{"formula": "polar orthorhombic (Pca21) Hf0.5Zr0.5O2 with Cd on 9.38% of the cation sites and compensating vacancies on 4.69% of the O sites", "case": "stress-free, one quasi-random Zr15Hf14Cd3O61 cell", "xc": "r2SCAN", "remark": "not checked against measurements; the polar phase is strongly distorted; a more distorted form of the stress-free polar phase is lower", "cell parameter a [Å]": 5.241, "b-axis length [Å]": 5.096, "cell length c [Å]": 5.118}
{"formula": "wurtzite ZnO alloyed with Mg at 50% of the cation sites", "case": "fully relaxed, single Zn24Mg24O48 SQS", "xc": "r2SCAN+rVV10", "remark": "not checked against measurements", "cell parameter a [Å]": 3.247, "cell length c [Å]": 5.132}
{"formula": "Ti3AlC2", "sg": "P63/mmc", "xc": "RPBE", "unit-cell edge length a [Å]": 3.0979, "cell length c [Å]": 18.7956, "experiment": "a = 3.07, c = 18.58 Å (polycrystal)"}
{"formula": "germanium-doped zinc blende Al0.75Sc0.25N, 6.25% of cation sites, with vacancy compensation on 2.08% of cation sites", "case": "fully relaxed, single Al32Sc12Ge3N48 SQS", "xc": "r2SCAN+rVV10", "remark": "not checked against measurements", "cell parameter a [Å]": 4.500}